Computed values

At the r2SCAN+rVV10 on rev-vdW-DF2 geometries level, an ordered monolayer of the carboxylic acid C5H10O2 (R-COOH → RCOO* + H*, R = butyl, H* on a surface anion) on bare RuO<sub>2</sub>(110) surface (2.55 molecules per nm², 1 per cell) (remark: not checked against measurements; r2SCAN+rVV10's magnetism here may be an artefact) shows a work function of the bare surface of 5.61 eV.
According to r2SCAN-D4/SMD//B3LYP-D4, the aqueous oxidation of the Si-H bond of SiF3-H by peracetic acid with HF (3 further explicit waters, etchant at 1 mol/L, its parts already together, multistep oxidation) (remark: this method missed its lab check; the change with temperature is unreliable) has a common logarithm of the transition-state theory (TST) rate per bond per second with 1 molar pre-associated etchant at 80 °C of 6.3.
At the HSE06-D3//r2SCAN+rVV10 level, MoF<sub>6</sub> on bare h-La<sub>2</sub>O<sub>3</sub>(0001) (coverage 0.83 per nm², reacted: split into MoOF5 (with O from the surface, on La) and F (on La), 1 Mo-F bond opened) (remark: not checked against measurements; other products may be lower) shows a ΔE<sub>ads</sub>, reactive, from the gas phase (exothermic < 0) of -4.18 eV.
At the r2SCAN level, a N–S defect pair (N<sub>i</sub>–S<sub>C</sub>) in 4H-SiC (P6<sub>3</sub>mc, #186) (4H polytype, charge +1, on the C site with 4 Si at 1.88 to 1.90 Å) (remark: such values missed their lab check) shows a ΔE<sub>B</sub>(C 1s) w.r.t. perfect bulk (initial-state approx., 1 atom, 2.0 Å from defect center) of 0.68 eV, an initial-state C 1s core-level binding-energy shift relative to the perfect crystal (single atom 2.6 Å from the defect center, lower value of the 2 inequivalent sites at that distance) of -0.34 eV, an initial-state chemical shift of the carbon 1s binding energy, referenced to the perfect lattice, for the atom with the higher value of 2 distinct kinds lying 2.6 Å from the centre of the defect of 0.19 eV, a ΔE<sub>B</sub>(C 1s) w.r.t. perfect bulk (initial-state approx., 1 atom, 2.9 Å from defect center) of 0.68 eV, a ΔE<sub>B</sub>(C 1s) w.r.t. perfect bulk (initial-state approx., 1 atom, 3.1 Å from defect center) of 0.69 eV and a ΔE<sub>B</sub>(C 1s) w.r.t. perfect bulk (initial-state approx., 1 atom, 3.3 Å from defect center) of 0.39 eV.